{"compound": "Hf8 Pd1 Ru3", "space_group": "P4/mmm, #123", "method": "DFT-PBEsol", "density [g/cm³]": 13.99, "mean distance to the nearest neighbour [Å]": 2.796, "lattice constant a [Å]": 3.228, "lattice constant c [Å]": 20.93, "mean distance from the Hf site to its 14 nearest neighbours [Å]": 3.078}
{"compound": "Zr4RuAlC2", "space_group": "P-6m2", "method": "PET-OMat-S (machine-learned potential)", "volume [Å³/atom]": 17}
{"compound": "Cr3Al2B2", "space_group": "Cmmm", "system": "+2% biaxial strain in the (001) plane", "method": "DFT-PBEsol", "remark": "not the ground state", "magnetic moment [μB/atom]": 0.4}
{"compound": "Mg1 Se4 Zn3", "space_group": "P-4m2, #115", "method": "DFT-PBEsol", "volume [Å³/atom]": 23}
{"compound": "Ga1 Ni9 Sc2", "space_group": "P4/mmm, #123", "method": "DFT (LDA)", "remark": "doubtful: it includes the strain energy of another functional's geometry", "formation energy [eV/atom]": -0.4}
{"compound": "Ge3 Se1 Te2", "space_group": "P3m1, #156", "method": "rSCAN", "electron effective mass [m_e]": 0.23}
{"compound": "La2 Ni1 O6 Sn1", "space_group": "P4/mmm, #123", "method": "DFT-PBEsol", "density of states within about 0.2 eV of the Fermi level [states/eV per atom]": 0.155, "spin polarisation near the Fermi level [%]": 8.51, "largest spin moment on one atom [μB]": 0.437}
{"compound": "calcium squarate", "space_group": "I4_1/amd, #141", "system": "+0.8% uniaxial strain along [100]", "method": "DFT (r2SCAN)", "remark": "doubtful", "hole mass (harmonic mean over directions) [m_e]": 3.143}
{"compound": "wurtzite-kesterite Ag2ZnSiS4", "system": "+1.5% uniaxial strain along [001], other dimensions held", "method": "PBEsol+D3", "hole mass (harmonic mean over directions) [m_e]": 0.930}
{"compound": "S2 Sc3 Se2", "space_group": "C2/m, #12", "system": "-2% uniaxial strain along [010]", "method": "DFT (r2SCAN)", "longest distance from Sc to its first shell of neighbours [Å]": 2.769, "mean transverse strain [%]": 0.530}
{"compound": "Cr1 Mn2 S6 Sn1", "space_group": "R3, #146", "method": "DFT (r2SCAN)", "remark": "doubtful: the average over energy may be far from the value at the Fermi level itself, and can even change the other way", "density of states within about 0.2 eV of the Fermi level [states/eV per atom]": 0.300, "spin polarisation near the Fermi level [%]": 65.31}
{"compound": "BaSrCrSnO6", "space_group": "F-43m", "method": "SCAN", "density of states within about 0.2 eV of the Fermi level [states/eV per atom]": 0.485, "spin polarisation near the Fermi level [%]": 100, "largest spin moment on one atom [μB]": 2.007}
{"compound": "Cd1 Se1 Te2 Zn2", "space_group": "P3m1, #156", "system": "-0.75% uniaxial strain along [11-20]", "method": "DFT (r2SCAN)", "energy relative to the unstrained cell [meV/atom]": 0.290, "uniaxial stress, positive in tension [GPa]": -0.402}
{"compound": "ZrNiAs", "space_group": "Cmcm", "method": "HSE06+D3(BJ)", "computed band gap [eV]": 0.0}
{"compound": "C4H5BrClN3", "space_group": "P-1, #2", "system": "at 1 GPa", "method": "HSE06+D3(BJ)", "remark": "doubtful", "hole mass (harmonic mean over directions) [m_e]": 1.426}
{"compound": "Nb1 S5 Te3 W3", "space_group": "P3m1, #156", "system": "+1.5% biaxial strain in the (0001) plane", "method": "HSE06+D3(BJ)", "density of states within about 0.4 eV of the Fermi level [states/eV per atom]": 0.195}